Simulation summary

We ran r2SCAN+rVV10 on KSO2Br (Pmmn) and found that its mh* along a is 0.22 m₀, its hole effective mass along the b axis is 21 m₀ and its effective hole mass along the crystallographic c axis is 31 m₀.
We ran r2SCAN+U on VSb3(PO4)4 (Pm) and found that its hole effective mass along the b axis is 0.61 m₀, its hole effective mass at 3° from the normal to the bc plane is 4.4 m₀ and its mh at 3° to [001] is 16 m₀.
We ran DFT (r2SCAN) on NaNb3O8 (Pmmn) and found that its mh* along a is 2.9 m₀, its hole effective mass along the b axis is 5.2 m₀ and its effective hole mass along the crystallographic c axis is 15 m₀.
We ran r2SCAN+rVV10 on Bi2TeI (R-3m) and found that its effective hole mass parallel to the ab plane is 0.48 m₀ and its effective hole mass along the crystallographic c axis is 3.2 m₀.